{"compound": "ordered Sn0.5Si0.5O2", "space_group": "Cmmm", "system": "keeping the SnGeO4 lattice", "method": "DFT-PBE", "bulk modulus B [GPa]": 127}